| Crystal | Space group | Functional | Frequency of the lowest Γ-point optical mode (negative values denote imaginary frequencies) [cm-1] |
|---|---|---|---|
| ordered Hf₀.₂₅Zr₀.₇₅O₂ | P4̄m2, #115 | vdW-DF | -44.35 |